Simulation summary

We ran r2SCAN+rVV10 on C12H9Ag3As2N2O12 in P-1 and found that its in-plane electron effective mass is 8.2 m_0, its conduction-band density-of-states effective mass is 14 m_0, its electron effective density of states (Nc) at 300 K is 1.3e+21 cm⁻³, its energy separation between the two lowest conduction bands is 0.00 eV, its mh* is 7.6 m_0 and its in-plane hole effective mass is 5.1 m_0.
When IO2 in P2_1/c is calculated with r2SCAN+rVV10, the in-plane electron effective mass is 1.1 m_0, the conduction-band density-of-states effective mass is 1.8 m_0, the electron effective density of states (Nc) at 300 K is 6.1e+19 cm⁻³, the energy separation between the two lowest conduction bands is 0.00 eV, the mh* is 1.1 m_0 and the in-plane hole effective mass is 0.97 m_0.
When InICl2 in P-1 is calculated with r2SCAN+rVV10, the in-plane electron effective mass is 1.7 m_0, the conduction-band density-of-states effective mass is 3.5 m_0, the electron effective density of states (Nc) at 300 K is 1.6e+20 cm⁻³, the energy separation between the two lowest conduction bands is 0.49 eV, the mh* is 2.2 m_0 and the in-plane hole effective mass is 4.2 m_0.
We ran r2SCAN+rVV10 on Zn(H2PO2)2 in Pmma and found that its in-plane electron effective mass is 0.54 m_0, its conduction-band density-of-states effective mass is 0.67 m_0, its electron effective density of states (Nc) at 300 K is 1.4e+19 cm⁻³, its energy separation between the two lowest conduction bands is 0.82 eV, its mh* is 2.6 m_0 and its in-plane hole effective mass is 3.6 m_0.
When MnSnBr4 in C2/m is calculated with r2SCAN+U+rVV10, the in-plane electron effective mass is 0.43 m_0, the conduction-band density-of-states effective mass is 1.3 m_0, the electron effective density of states (Nc) at 300 K is 3.6e+19 cm⁻³, the ΔE to next CB (same spin) is 0.33 eV, the mh* is 0.78 m_0 and the in-plane hole effective mass is 0.65 m_0.
We ran r2SCAN+rVV10 on Bi2S2BrCl in Pmm2 and found that its in-plane electron effective mass is 0.19 m_0, its conduction-band density-of-states effective mass is 0.92 m_0, its electron effective density of states (Nc) at 300 K is 2.2e+19 cm⁻³, its energy separation between the two lowest conduction bands is 0.01 eV, its mh* is 0.95 m_0 and its in-plane hole effective mass is 0.88 m_0.
When C8H8NO9Pr in P-1 is calculated with r2SCAN+rVV10, the in-plane electron effective mass is 8.2 m_0, the conduction-band density-of-states effective mass is 4.8 m_0, the electron effective density of states (Nc) at 300 K is 2.7e+20 cm⁻³, the energy separation between the two lowest conduction bands is 0.37 eV, the mh* is 13 m_0 and the in-plane hole effective mass is 21 m_0.
We ran r2SCAN+rVV10 on YCl2F in Immm and found that its in-plane electron effective mass is 0.85 m_0, its conduction-band density-of-states effective mass is 1.1 m_0, its electron effective density of states (Nc) at 300 K is 2.7e+19 cm⁻³, its energy separation between the two lowest conduction bands is 1.44 eV, its mh* is 2.8 m_0 and its in-plane hole effective mass is 3.3 m_0.
We ran r2SCAN+rVV10 on C5H5AgO4 in C2/c and found that its in-plane electron effective mass is 1.9 m_0, its conduction-band density-of-states effective mass is 3.2 m_0, its electron effective density of states (Nc) at 300 K is 1.4e+20 cm⁻³, its energy separation between the two lowest conduction bands is 0.04 eV, its mh* is 2.9 m_0 and its in-plane hole effective mass is 2.0 m_0.
When Ge2IBr3 in C2/m is calculated with r2SCAN+rVV10, the in-plane electron effective mass is 0.31 m_0, the conduction-band density-of-states effective mass is 0.57 m_0, the electron effective density of states (Nc) at 300 K is 1.1e+19 cm⁻³, the energy separation between the two lowest conduction bands is 0.49 eV, the mh* is 1.7 m_0 and the in-plane hole effective mass is 1.6 m_0.
We ran r2SCAN+U+rVV10 on CoMoSeO6 in P21212 and found that its in-plane electron effective mass is 1.9 m_0, its conduction-band density-of-states effective mass is 4.7 m_0, its electron effective density of states (Nc) at 300 K is 2.6e+20 cm⁻³, its ΔE to next CB (same spin) is 0.00 eV, its mh* is 3.8 m_0 and its in-plane hole effective mass is 2.8 m_0.
We ran r2SCAN+rVV10 on GeI4O12 in P-1 and found that its in-plane electron effective mass is 1.7 m_0, its conduction-band density-of-states effective mass is 2.0 m_0, its electron effective density of states (Nc) at 300 K is 7.1e+19 cm⁻³, its energy separation between the two lowest conduction bands is 0.50 eV, its mh* is 1.8 m_0 and its in-plane hole effective mass is 2.2 m_0.
We ran r2SCAN+rVV10 on AgSbSBr2 in Cmcm and found that its in-plane electron effective mass is 0.22 m_0, its conduction-band density-of-states effective mass is 0.66 m_0, its electron effective density of states (Nc) at 300 K is 1.3e+19 cm⁻³, its energy separation between the two lowest conduction bands is 0.84 eV, its mh* is 0.95 m_0 and its in-plane hole effective mass is 1.1 m_0.
When MnOCl in P2_1/m is calculated with r2SCAN+U+rVV10, the in-plane electron effective mass is 0.61 m_0, the conduction-band density-of-states effective mass is 2.2 m_0, the electron effective density of states (Nc) at 300 K is 8.5e+19 cm⁻³, the ΔE to next CB (same spin) is 0.26 eV, the mh* is 2.1 m_0 and the in-plane hole effective mass is 2.1 m_0.
We ran r2SCAN+rVV10 on Cu3Te2O6Cl2 in C2/m and found that its in-plane electron effective mass is 1.3 m_0, its conduction-band density-of-states effective mass is 2.3 m_0, its electron effective density of states (Nc) at 300 K is 8.5e+19 cm⁻³, its ΔE to next CB (same spin) is 0.05 eV, its mh* is 2.5 m_0 and its in-plane hole effective mass is 2.2 m_0.
We ran r2SCAN+rVV10 on Cu3Se2O6Br2 in C2/m and found that its in-plane electron effective mass is 1.2 m_0, its conduction-band density-of-states effective mass is 2.3 m_0, its electron effective density of states (Nc) at 300 K is 8.5e+19 cm⁻³, its ΔE to next CB (same spin) is 0.01 eV, its mh* is 3.3 m_0 and its in-plane hole effective mass is 3.5 m_0.